DFT results

RPBE predicts that a (0001)-oriented surface of ruthenium iridium boride (Ru2Ir3B3) (space group P63/mmc) (remark: on the first side of (0001), next to Ir) has a dissociative adsorption barrier of gas-phase N2 (RPBE) of 2.36 eV, a RPBE energy barrier for N2 dissociation from the molecularly adsorbed state of 2.67 eV, a DFT-RPBE transition state energy for dissociative chemisorption of N2 of 2.36 eV and a RPBE energy of N2 fragments coadsorbed on neighboring sites of 0.90 eV. RPBE predicts that a (0001)-oriented surface of Y-Fe-Al compound Y2Fe9Al8 (space group R-3m) (remark: on the Al side of (0001), nearest to Fe) has a dissociative adsorption barrier of gas-phase N2 (RPBE) of 0.03 eV.